Simulation summary

Task: estimate the r2SCAN result for an O atom (bonded to 1 In, 1 Ga and 1 Zn; to 1 In, 1 Ga and 2 Zn without the defect; 3.99 Å from the defect) at interstitial H (charge +1; as a hydroxyl; nearest metals In at 2.6 Å, Ga at 2.6 Å, In at 3.0 Å, Ga at 3.0 Å and Zn at 3.5 Å) in underdense amorphous InGaZnO₄ of density 5.53 g/cm³ (remark: such values missed their lab check; a learned potential made the glass; includes a lasting rearrangement of the glass).
Answer: ¹⁷O quadrupolar coupling constant C_Q 2.95 MHz and quadrupolar asymmetry parameter η_Q 0.46